First-principles data

lanthanum iridium tin arsenide (La₂Ir₄SnAs₃) in P4̄m2 was studied in r2SCAN meta-GGA, where its mean imaginary part of the interband dielectric function from 800 to 2500 nm equals 23.
Ca5LaPd6 in Cmmm was studied in r2SCAN meta-GGA, where its volume-normalised absorption cross-section of a small spherical particle in water over 400–700 nm equals 32 μm²/μm³ and its volume-normalised absorption cross-section of a small spherical particle in water over 700–1350 nm equals 4.8 μm²/μm³.
GdBi₂O₄Cl in P4/mmm was studied in r2SCAN meta-GGA, where its mean net atomic charge of Gd from Bader analysis equals 2.21 e, its mean net atomic charge of Bi from Bader analysis equals 1.89 e, its mean net atomic charge of O from Bader analysis equals -1.30 e and its mean net atomic charge of Cl from Bader analysis equals -0.78 e.
Y6SnS5 in C2/m was studied in r2SCAN meta-GGA, where its compression modulus equals 87 GPa.
Within r²SCAN+U, CuP4O11 in P-1 is found to have a magnetisation μ_0M of 0.059 T.
Within r²SCAN+rVV10, MnSeS in C2/m is found to have a Mn 3d PDOS at E_F (states/eV/Mn atom) of 0.076, a Se 4p PDOS at E_F (states/eV/Se atom) of 0.17 and a S 3p PDOS at E_F (states/eV/S atom) of 0.097.
Within r²SCAN+rVV10, SnGe3Se4 in Pm is found to have a calculated lowest direct bandgap including spin-orbit interaction of 1.07 eV.
Within r2SCAN meta-GGA, ScMg₂ZrAg₂Au₂ in P4̄m2 is found to have an average volume per atom of 18.7 Å3/atom.
Within r²SCAN shifted to the HSE06 gap, Sr2Pb2HoCu3O8 in P4/mmm is found to have a static refractive index n(0) of 2.44, an ion-clamped dielectric constant of 5.96, an index of refraction n for 589 nm light of 2.71, a long-wavelength birefringence of 0.181, a Δn(589 nm) of 0.315 and an absorption threshold for vertical transitions at α = 1 μm⁻¹ of 2.26 eV.
ordered Ba₀.₅Sr₀.₅Zn in Pmc2₁ was studied in r2SCAN meta-GGA, where its elastic stiffness constant C44 equals 11.0 GPa, its elastic stiffness constant C55 equals 4.4 GPa and its elastic stiffness constant C66 equals 8.7 GPa.
intermetallic BaCaHgBi₂ in Cmc2₁ was studied in r²SCAN+rVV10, where its reflectivity at 450 nm equals 47 %, its reflectivity at 550 nm equals 50 %, its reflectivity at 633 nm equals 51 % and its reflectivity at 650 nm equals 50 %.
barium lutetium zinc oxide (Ba₃Lu₂Zn₅O₁₁) in F4̄3m was studied in r2SCAN meta-GGA, where its shear modulus μ equals 46.5 GPa, its modulus of elasticity equals 122 GPa, its lateral contraction ratio ν equals 0.31, its calculated density equals 6.90 g/cm3, its B equals 109 GPa and its universal anisotropy index A^U equals 0.23.
Within r2SCAN meta-GGA, intermetallic Sr₂Au₃Zn₄Sn in P4̄m2 is found to have a Bader volume averaged over Sr sites of 19.3 Å^3, a Bader volume averaged over Au sites of 28.4 Å^3, a Bader volume averaged over Zn sites of 16.8 Å^3 and a Bader volume averaged over Sn sites of 25.8 Å^3.
Au3Bi in R-3m was studied in r2SCAN meta-GGA, where its DOS at the Fermi level equals 0.37 per eV per atom.
Within r2SCAN meta-GGA, Co5IrAl6 in Cmmm is found to have a compression modulus of 182 GPa.
intermetallic Ca₂Pd₂Sn in Immm was studied in r2SCAN meta-GGA, where its volume-normalised absorption cross-section of a small spherical particle in water over 400–700 nm equals 30 μm²/μm³ and its volume-normalised absorption cross-section of a small spherical particle in water over 700–1350 nm equals 5.2 μm²/μm³.